Compound; Space group; Method; Long-wavelength limit of the optical refractive index n∞; Optical dielectric constant; Real part of the complex refractive index at 589 nm; Long-wavelength birefringence; Refractive-index anisotropy at 589 nm; Abbe's number
C4H14MoN2S4; P-1, triclinic; r2SCAN+rVV10 shifted to the HSE06 gap; 2.08; 4.31; 2.25; 0.060; 0.093; 5.7
RbK2PdF6; P21/c, monoclinic; r2SCAN shifted to the HSE06 gap; 1.51; 2.28; 1.53; 0.026; 0.025; 35